Computed values

Formula, Symmetry, Functional, Remark, Bulk elastic modulus [GPa]
NaHSe, P21/m, PET-MAD-S 1.6 (machine-learned potential), -, 20
LuGa2, "P6/mmm, hexagonal", PBEsol, -, 86
HfSn4Se10, "P-3m1, trigonal", SevenNet-0+D3(BJ) (machine-learned potential), doubtful: it relaxed to a cell whose proportions differ from the given one's by over 8%, 37
CoPd2, Cmcm, PBEsol, -, 208
Sc2Pt6B, "Fm-3m, cubic", MACE-MPA-0 (machine-learned potential), doubtful: the cell is unstable against strain in DFT, 207
Ti3Pt2NiSi3, "Imm2, orthorhombic", PET-OMat-S (machine-learned potential), -, 159
Mg4As2N, "I4/mmm, tetragonal", PET-OMat-S (machine-learned potential), -, 71
FeCo2Ge4, "C2/m, monoclinic", MACE-MPA-0 (machine-learned potential), -, 84